Computed values

rev-vdW-DF2//r2SCAN+rVV10 gives the reaction O-Hf(C5H5)(NMe2)2* → O-Hf(C5H5)(NMeCH2)* + HNMe2 (hydrogen transfer between ligands; following O-H* + HfCp(NMe2)3 → O-Hf(C5H5)(NMe2)2* + HNMe2; the grafted Hf is bonded to one O of the surface) on low-cristobalite SiO2(101) with 4.9 single silanol groups per square nanometre (1.63 nm² surface cell) (remark: not checked against measurements) a ΔE_rxn (separated products, best site found) of 1.83 eV and an E_rxn, adsorbed final state, no desorption of 0.73 eV.
r2SCAN+rVV10//rev-vdW-DF2 predicts that the reaction Ru(dmbd)(CO)* → Ru(dmbd)* + CO* on Ru/Si-terminated CsCl-type RuSi(110) (dmbd: 2,3-dimethylbutadiene) (remark: this method puts whole depositions too far uphill) has an energy change of the surface reaction, each species adsorbed on its own of 0.13 eV.
optB88-vdW//rev-vdW-DF2 predicts that Al(Me-amd)(C2H5)* → Al(C2H5)* + Me-amd* on Al/Ni-terminated NiAl(110) (Me-amd: N,N'-dimethylacetamidinate) (remark: this method puts whole depositions too far uphill) has an energy change of the surface reaction, each species adsorbed on its own of 0.46 eV.
RPBE//r2SCAN+rVV10 predicts that the reaction Ru(chd)(CO)3 → Ru(chd)(CO)2* + CO (Ru(chd)(CO)3 = tricarbonyl(1,3-cyclohexadiene)ruthenium) on TiN(111), with a full layer of O in the places of the next N, and H on one O in three (0.93 nm² cell) (remark: not checked against measurements) has a reaction energy to the adsorbed products, relative to the separated reactants of 1.89 eV, a ΔE_r for non-interacting reactants going to non-interacting products of 1.77 eV and a desorption energy of the gaseous by-product of -0.12 eV.
r2SCAN+rVV10 predicts that the reaction SiH2Cl* → SiHCl* + H* (decomposition of an adsorbed fragment; the group's H moves to a surface Si atom that is three or more bonds from its site, and its Si atom bonds to a surface Si atom that is two bonds from its site) at the two atoms of one dimer (Ge-SiH2Cl and Ge-Cl) on otherwise adsorbate-free Si(001)-(2×1) (2.36 nm² surface cell) (remark: not checked against measurements; other bonds change too) has a ΔE_rxn of -0.91 eV.
RPBE//rev-vdW-DF2 gives the reaction AlH2(acac)* → AlH(acac)* + H* on Al-terminated θ-CuAl2(001) (acac: acetylacetonate) (remark: this method puts whole depositions too far uphill; the surface itself rearranges) an energy change of the surface reaction, each species adsorbed on its own of 0.03 eV.
rev-vdW-DF2 gives the bond scission of adsorbed CH3CCH2 that gives CH2CCH2* and H* on copper (111) (remark: not checked against measurements) an energy change of the surface reaction, each species adsorbed on its own of 0.46 eV.
RPBE//r2SCAN+rVV10 predicts that the etch step (*F)3(*O)2(*OH)HfF → the surface without it + HfF4(g) (HfF4 leaving; once the site has reacted with 4 HF) on HfO2(001) (monoclinic phase, bare surface) (1.06 nm² surface cell) (remark: not checked against measurements; the surface is metastable, as it has a lower form) has a ΔE to the separated products of 1.00 eV and a product desorption energy of 1.21 eV.
RPBE//rev-vdW-DF2 predicts that the reaction Mo(N(CH3)2)2(NH2)* + H* → Mo(N(CH3)2)(NH2)* + HN(CH3)2* on Mo/N-terminated β-Mo2N(001) (remark: this method puts whole depositions too far uphill) has an energy change of the surface reaction, each species adsorbed on its own of 0.06 eV.
optB88-vdW//rev-vdW-DF2 gives the elementary step acac* → CH3C(O)CC(CH3)O* + H* on the (110) surface of molybdenum (acac: acetylacetonate) (remark: not checked against measurements) an energy change of the surface reaction, each species adsorbed on its own of -0.47 eV.
r2SCAN+rVV10//rev-vdW-DF2 gives CH3CH2CHC* → CH3CHCHC* + H* on Si-terminated TiSi(210) (b < c < a) (remark: not checked against measurements) an energy change of the surface reaction, each species adsorbed on its own of -0.04 eV.
RPBE//rev-vdW-DF2 gives the surface reaction Rh(CH2CHCH2)2* + O* ⟶ Rh(CH2CHCH2)(CH2CHCH)* + OH* on the Rh(211) slab (remark: this method puts whole depositions too far uphill) an energy change of the surface reaction, each species adsorbed on its own of -0.24 eV.
r2SCAN+rVV10 predicts that the reaction O-H* + MoCl5 → O-MoCl4* + HCl at a full inhibitor layer of pyrrole (bound by pyrrole + OH* → C4H4N* + H2O; 2.7 per nm²), less one molecule per cell, on a-Al2O3 slab with 7.2 surface OH per nm² (1.11 nm² supercell) (remark: not checked against measurements; one patch of a glass that a learned potential made; the slab has a lower form) has a reaction energy to the adsorbed products, relative to the separated reactants of -1.48 eV.
rev-vdW-DF2 gives the reaction Al(C2H5)2(Cp)* → Al(C2H5)(Cp)* + C2H5* on Al/Rh-terminated RhAl(110) (remark: this method puts whole depositions too far uphill) an energy change of the surface reaction, each species adsorbed on its own of -0.14 eV.
r2SCAN+rVV10 gives the reaction O-H* + Hf(NMe2)4 → O-Hf(NMe2)3* + HNMe2 (Hf(NMe2)4 = tetrakis(dimethylamido)hafnium) at a full inhibitor layer of acetylacetone (enol) (bound by Hacac + OH* → C5H7O2* + H2O; 2.8 per nm²) on wz-CoO(0001) with 5.7 bridging OH nm⁻², as a model of the native oxide on cobalt (1.40 nm² supercell) (remark: not checked against measurements) a reaction energy to the adsorbed products, relative to the separated reactants of 0.20 eV and a ΔE_r for non-interacting reactants going to non-interacting products of 0.48 eV.
rev-vdW-DF2 predicts that the cyclo[C(CH2CH3)(SiI2)CHCHCHCH](a) → cyclo[C(CH2CH3)(SiI)CHCHCHCH](a) + I(a) step on a CoSi2(111) slab with Si termination (remark: not checked against measurements) has an energy change of the surface reaction, each species adsorbed on its own of -0.51 eV.
r2SCAN+rVV10//rev-vdW-DF2 predicts that the decomposition of adsorbed Al(CH3CH(CH2)CH3)Br2 to adsorbed AlBr2 and CH3CH(CH2)CH3 on aluminum-terminated Al3Ta(110) (remark: this method puts whole depositions too far uphill) has an energy change of the surface reaction, each species adsorbed on its own of 0.62 eV.
optB88-vdW//rev-vdW-DF2 gives the surface reaction CH2C(O)CHCHC(CC)CC* + O* ⟶ CH2C(O)CHCC(CC)CC* + OH* on the Ru(10-11) slab (remark: not checked against measurements) an energy change of the surface reaction, each species adsorbed on its own of 0.71 eV.
rev-vdW-DF2 predicts that the reaction PtCl2(CO)2* + SiCl3* → PtCl(CO)2* + SiCl4* on Si-terminated PtSi(011) (axes b < a < c) (remark: this method puts whole depositions too far uphill; a pose with a barely broken bond is lower; a bond is so stretched that an adsorbate may be little more than its pieces) has an energy change of the surface reaction, each species adsorbed on its own of 0.24 eV.
optB88-vdW//rev-vdW-DF2 predicts that cleavage of chlorine from surface-bound TaCl4, with TaCl3 and Cl both staying adsorbed, on TaSi2(10-12) terminated by silicon (remark: this method puts whole depositions too far uphill; the surface itself rearranges) has an energy change of the surface reaction, each species adsorbed on its own of -0.76 eV.
RPBE//rev-vdW-DF2 gives the reaction CpH* → (Cp)* + H* on Al/Sc-terminated Al3Sc(111) (remark: not checked against measurements) an energy change of the surface reaction, each species adsorbed on its own of -0.85 eV.
optB88-vdW//rev-vdW-DF2 predicts that the reaction Ir(Cp)* → Ir(cyclo[CCHCHCHCH])* + H* on Si-terminated IrSi(011) (axes b < a < c) (remark: this method puts whole depositions too far uphill) has an energy change of the surface reaction, each species adsorbed on its own of 0.52 eV.
ωB97M-V//r2SCAN+rVV10 predicts that the reaction MoO2(acac)2 → MoO2(acac)* + acac* (with further changes of bonds; MoO2(acac)2 = bis(acetylacetonato)dioxomolybdenum) on amorphous MoO3 slab with a surface OH density of 4.1 per nm², modeling the native oxide on molybdenum (1.46 nm² supercell) (remark: not checked against measurements; one patch of a glass that a learned potential made) has a reaction energy to the adsorbed products, relative to the separated reactants of -1.14 eV.
rev-vdW-DF2 predicts that Al(CH3)3(ads) → Al(CH3)2(ads) + CH3(ads) on Ni(111) (remark: this method puts whole depositions too far uphill) has an energy change of the surface reaction, each species adsorbed on its own of -0.44 eV.
HSE06-D3(BJ)//r2SCAN+rVV10 gives the reaction NH2* + H* → NH3(g) (recombinative desorption) at two neighbouring top atoms (Ga-NH2 and Ga-H) on otherwise H-covered GaN(0001), with one Si atom in the nearest like top site that isn't bonded to the site (H on three top atoms in four, 1.05 nm² cell) (remark: not checked against measurements; the surface rearranged as it relaxed) a reaction energy including product desorption of 2.90 eV, an E_rxn, adsorbed final state, no desorption of 1.37 eV and a desorption energy of the gaseous product of 1.53 eV.
optB88-vdW//rev-vdW-DF2 gives the reaction SiF3N(CH3)2* → N(CH3)2* + SiF3* on Si-terminated MnP-type RhSi(011) (axes b < a < c) (remark: not checked against measurements) an energy change of the surface reaction, each species adsorbed on its own of -0.55 eV.
RPBE//rev-vdW-DF2 gives the reaction Co(CO)2* → Co(CO)* + CO* on Co/Si-terminated CoSi(100) (remark: this method puts whole depositions too far uphill) an energy change of the surface reaction, each species adsorbed on its own of 0.04 eV.
r2SCAN+rVV10//rev-vdW-DF2 predicts that CH(a) → C(a) + H(a) over the Al/Co-terminated CoAl(110) facet (remark: not checked against measurements; the slab's lower magnetic state isn't used) has an energy change of the surface reaction, each species adsorbed on its own of -0.03 eV.
r2SCAN+rVV10//rev-vdW-DF2 predicts that the reaction NH* → H* + N* on Ni/Si-terminated NiSi(111) (remark: not checked against measurements) has an energy change of the surface reaction, each species adsorbed on its own of 0.15 eV.
r2SCAN+rVV10 gives the reaction C4H12NSi* + H2 → C4H13NSi + H* at a full inhibitor layer of bis(dimethylamino)dimethylsilane (bound by SiMe2(NMe2)2 → SiC4H12N* + C2H6N*; 1.3 per nm²) on clean W(110) (1.48 nm² supercell) (remark: this method missed its lab check on layers' densities and losses) a ΔE_r for non-interacting reactants going to non-interacting products of 1.51 eV.
rev-vdW-DF2//r2SCAN+rVV10 gives the reaction PH2* → PH* + H* (decomposition of an adsorbed fragment; the group's H moves to a surface As atom that is three or more bonds from its site, and its P atom bonds to a surface Ga atom that is two bonds from its site) at two bonded surface atoms (Ga-PH2 and As-H) on otherwise adsorbate-free GaAs(110) surface (1.35 nm² surface cell) (remark: not checked against measurements) a ΔE_rxn of 1.26 eV and an E_rxn to the product, at the best site located of 0.46 eV.
r2SCAN+rVV10 predicts that the reaction Hf(NEtMe)4 → Hf(NEtMe)3* + NEtMe* (opening one of the surface's Si-Si bonds; Hf(NEtMe)4 = tetrakis(ethylmethylamido)hafnium) on Si(100)-(2×1), with one H on each dimer atom (1.18 nm² cell) (remark: not checked against measurements) has a ΔE, separated reactants → adsorbed products, annealed surface of -0.19 eV.